First-principles data

HSE06 on r2SCAN geometries predicts that an O atom (bonded to 2 In and 1 Ga; 3.69 Å from the defect) at an O vacancy (charge 0; the missing O was bonded to 2 Ga and 1 Zn; nearest metals Ga at 1.6 Å, Ga at 1.7 Å, Zn at 1.8 Å, Ga at 3.7 Å and Zn at 3.9 Å) in amorphous In-Ga-Zn oxide (In:Ga:Zn = 1:3:2) (remark: such values missed their lab check; a learned potential made the glass) has a ¹⁷O quadrupolar coupling constant C_Q of -4.20 MHz.
HSE06 on r2SCAN geometries gives an O atom (of a hydroxyl; neighbours Ga at 1.98 Å (which has 5 O), Ga at 2.04 Å (5 O), Zn at 2.40 Å (5 O); H at 0.963 Å; 0.96 Å from the defect) at interstitial H (charge -1; as a hydroxyl; nearest metals Ga at 2.6 Å, Ga at 2.6 Å, Zn at 3.1 Å, Zn at 3.1 Å and Zn at 3.2 Å) in amorphous InGaZnO4 (cooled at 3 K/ps) (remark: such values missed their lab check; a learned potential made the glass; metals trap two of the electrons, and in HSE06 such forms are almost never as stable as charge +1; includes a lasting rearrangement of the glass) a ¹⁷O quadrupolar coupling constant C_Q of -7.66 MHz and an asymmetry η_Q of the quadrupole coupling tensor of 0.52.
HSE06 on r2SCAN geometries predicts that an O atom (bonded to 2 In and 1 Ga; 4.00 Å from the defect) at an O vacancy (charge +2; the missing O was bonded to 1 In and 2 Ga; nearest metals In at 2.2 Å, Ga at 2.7 Å, Ga at 2.8 Å, In at 3.3 Å and Ga at 3.5 Å) in amorphous In-Ga-Zn-O (In:Ga:Zn = 1:4:1) (remark: such values missed their lab check; a learned potential made the glass) has a ¹⁷O quadrupolar coupling constant C_Q of 4.77 MHz.
LAK on r2SCAN geometries gives an O atom (bonded to 2 In and 1 Ga; 3.87 Å from the defect) at an O vacancy (charge 0; the missing O was bonded to 1 In and 2 Ga; nearest metals Ga at 1.6 Å, Ga at 1.8 Å, In at 2.2 Å, Ga at 3.2 Å and Ga at 3.5 Å) in amorphous oxide of In and Ga in the atomic ratio 1:2 (remark: such values missed their lab check; a learned potential made the glass) a ¹⁷O quadrupolar coupling constant C_Q of 5.53 MHz.